Computed values

We ran r2SCAN on K2Hg7 [P-3m1, #164] and found that its shear modulus is 5.2 GPa, its Young's modulus E is 14.3 GPa, its Poisson's ratio ν is 0.38, its density ρ is 9.29 g/cc, its K is 18.9 GPa and its universal anisotropy is 2.0.

When Pt2ZnSi2 [C2/m, #12] is calculated with r2SCAN, the shear modulus is 64.5 GPa, the Young's modulus E is 171 GPa, the Poisson's ratio ν is 0.32, the density ρ is 10.6 g/cc, the K is 157 GPa and the universal anisotropy is 0.87.

We ran r2SCAN on Sr2CaAl2Ge2 [Immm, #71] and found that its shear modulus is 31.1 GPa, its Young's modulus E is 75.9 GPa, its Poisson's ratio ν is 0.22, its density ρ is 3.60 g/cc, its K is 44.3 GPa and its universal anisotropy is 0.36.

When Cu4AuGa2 [Immm] is calculated with r2SCAN, the shear modulus is 42.8 GPa, the Young's modulus E is 116 GPa, the Poisson's ratio ν is 0.35, the density ρ is 10.2 g/cc, the K is 127 GPa and the universal anisotropy is 1.1.

We ran r²SCAN+rVV10 on Rb4La3CeSe8 [R-3m] and found that its shear modulus is 21.4 GPa, its Young's modulus E is 53.7 GPa, its Poisson's ratio ν is 0.26, its density ρ is 4.75 g/cc, its K is 36.3 GPa and its universal anisotropy is 0.72.

When MgAu8Al2 [C2/m, #12] is calculated with r2SCAN, the shear modulus is 26.2 GPa, the Young's modulus E is 73.5 GPa, the Poisson's ratio ν is 0.40, the density ρ is 14.8 g/cc, the K is 126 GPa and the universal anisotropy is 1.1.

When La9ScMg2 [P4/mmm, #123] is calculated with r2SCAN, the shear modulus is 19.0 GPa, the Young's modulus E is 46.5 GPa, the Poisson's ratio ν is 0.22, the density ρ is 5.49 g/cc, the K is 27.9 GPa and the universal anisotropy is 0.27.

When ordered Hf0.2Zr0.6Ti0.2 [Cmcm, #63] is calculated with r2SCAN, the shear modulus is 43.5 GPa, the Young's modulus E is 114 GPa, the Poisson's ratio ν is 0.31, the density ρ is 7.59 g/cc, the K is 101 GPa and the universal anisotropy is 0.83.

When Li3Tl [Fm-3m, #225] is calculated with r2SCAN, the shear modulus is 14.6 GPa, the Young's modulus E is 36.8 GPa, the Poisson's ratio ν is 0.26, the density ρ is 5.11 g/cc, the K is 25.2 GPa and the universal anisotropy is 3.5.

We ran r²SCAN+rVV10 on TaBS [R-3m] and found that its shear modulus is 54.1 GPa, its Young's modulus E is 134 GPa, its Poisson's ratio ν is 0.24, its density ρ is 8.85 g/cc, its K is 63.9 GPa and its universal anisotropy is 6.3.

We ran r2SCAN on Ca5Mg2Zn [Pbam, #55] and found that its shear modulus is 13.8 GPa, its Young's modulus E is 34.8 GPa, its Poisson's ratio ν is 0.26, its density ρ is 2.01 g/cc, its K is 24.2 GPa and its universal anisotropy is 1.0.

When ZnTe2O5 [Pbcn] is calculated with r2SCAN, the shear modulus is 32.1 GPa, the Young's modulus E is 83.6 GPa, the Poisson's ratio ν is 0.30, the density ρ is 5.68 g/cc, the K is 70.8 GPa and the universal anisotropy is 0.26.

We ran r2SCAN on Pd2Ga [P63/mmc, #194] and found that its shear modulus is 28.2 GPa, its Young's modulus E is 80.2 GPa, its Poisson's ratio ν is 0.42, its density ρ is 10.7 g/cc, its K is 168 GPa and its universal anisotropy is 3.9.

When Sr2Sc2O5 [C2/m, #12] is calculated with r2SCAN, the shear modulus is 45.9 GPa, the Young's modulus E is 117 GPa, the Poisson's ratio ν is 0.28, the density ρ is 4.32 g/cc, the K is 67.8 GPa and the universal anisotropy is 3.7.

We ran r2SCAN on W7Cr6 [R-3m, #166] and found that its shear modulus is 89.2 GPa, its Young's modulus E is 244 GPa, its Poisson's ratio ν is 0.37, its density ρ is 14.7 g/cc, its K is 301 GPa and its universal anisotropy is 0.59.

We ran r2SCAN on Ag4AuIn [Cmmm] and found that its shear modulus is 25.9 GPa, its Young's modulus E is 71.8 GPa, its Poisson's ratio ν is 0.38, its density ρ is 11.4 g/cc, its K is 102 GPa and its universal anisotropy is 1.4.